Simulation summary

cubic In2Ge2O7, substitutional P on the In site, on 1 of 8 sublattice sites | DFT-PBEsol | substitutional energy: 1.95 eV
α-MoTe2, substitutional Lu on the Mo site, on 1 of 8 sublattice sites | rVV10 | substitutional energy: -0.36 eV
Y4AsSe3 [I4/mmm], substitutional Bi on the Y site (next to 2 As and 4 Se), on 1 of 16 sublattice sites | DFT-r2SCAN | substitutional energy: 4.35 eV
In7P5As2 [I-4m2], substitutional Pb on the In site (site 2 of 4), on 1 of 14 sublattice sites | DFT-HSE06 (remark: doubtful: it includes the strain energy of another functional's geometry) | substitutional energy: 1.64 eV
merenskyite (PdTe2), substitutional In on the Pd site, on 1 of 9 sublattice sites | r2SCAN+rVV10 | substitutional energy: 0.84 eV
MgGaAlO4 [Cm], substitutional Pb on the Al site (6-fold site), on 1 of 8 sublattice sites | DFT-r2SCAN | substitutional energy: 7.70 eV
hexagonal WC, substitutional Ti on the W site, on 1 of 18 sublattice sites | DFT-PBEsol | substitutional energy: 0.23 eV
Hf2TaS4Te2 [P3m1], Se substituting for Te (next to 3 Ta), 1 in 8 | r2SCAN+D3(BJ) | substitutional energy: -0.73 eV
Ru2Si [Pnma], substitutional Co on the Ru site (site 2 of 2), on 1 of 16 sublattice sites | rev-vdW-DF2 (remark: doubtful: it includes the strain energy of another functional's geometry) | substitutional energy: -0.05 eV
ZrPdAg [P4/nmm], substitutional Mo on the Zr site, on 1 of 8 sublattice sites | SOGGA | substitutional energy: 1.11 eV
ordered Sn0.25Si0.75 [P3m1], substitutional Sb on the Si site (site 3 of 9), on 1 of 27 sublattice sites | DFT-HSE06 | substitutional energy: 0.80 eV
Cu2ZnSnS4 [I-4], substitutional O on the S site, on 1 of 16 sublattice sites | r2SCAN+D3(BJ) | substitutional energy: -0.39 eV
CaMg5Sc4 [P4/mmm], substitutional La on the Sc site (next to 8 Mg and 6 Sc), on 1 of 16 sublattice sites | rev-vdW-DF2 (remark: doubtful: it includes the strain energy of another functional's geometry) | substitutional energy: 0.00 eV
CsCl-type RuSi [Pm-3m], substitutional Re on the Si site, on 1 of 16 sublattice sites | MS-PBEl | substitutional energy: 3.84 eV
MgAl2O4 spinel, substitutional Mn on the Al site, on 1 of 16 sublattice sites | DFT-HSE06 (remark: doubtful: it includes the strain energy of another functional's geometry) | substitutional energy: 3.56 eV
Ga4As3Bi [C2], substitutional Zn on the Ga site (next to 2 As and 2 Bi), on 1 of 24 sublattice sites | DFT (LDA) (remark: doubtful: it includes the strain energy of another functional's geometry) | substitutional energy: 0.35 eV
beta-FeB4O7, substitutional Al on the Fe site, on 1 of 4 sublattice sites | DFT-r2SCAN (remark: doubtful: the run may have ended in a false, metastable or unconverged electronic or spin state) | substitutional energy: -1.51 eV
Ba3W2O9 [R-3c], substitutional Sc on the Ba site, on 1 of 6 sublattice sites | DFT-r2SCAN | substitutional energy: 2.56 eV
MgCd3SeTe3 [Amm2], Br substituting for Se, 1 in 4 | DFT (LDA) (remark: doubtful: it includes the strain energy of another functional's geometry) | substitutional energy: 0.42 eV
Sr2Au4AlSn3 [P-4m2], substitutional Ba on the Sr site, on 1 of 6 sublattice sites | PET-OMat-S (machine-learned potential) | substitutional energy: -0.09 eV
L12 FePd3, substitutional Cd on the Fe site, on 1 of 8 sublattice sites | DFT-PBEsol | substitutional energy: -0.79 eV
NbVSb4 [Cm], substitutional W on the Nb site, on 1 of 6 sublattice sites | TM (remark: doubtful: it includes the strain energy of another functional's geometry) | substitutional energy: 1.46 eV
Ti2Ir2Au [P4/mbm], substitutional Pd on the Ir site, on 1 of 12 sublattice sites | PET-OMat-S (machine-learned potential) | substitutional energy: 0.25 eV
Hf3Ir5B2 [P4/mbm], substitutional Co on the Ir site (4-fold site), on 1 of 20 sublattice sites | TM (remark: doubtful: it includes the strain energy of another functional's geometry) | substitutional energy: -0.04 eV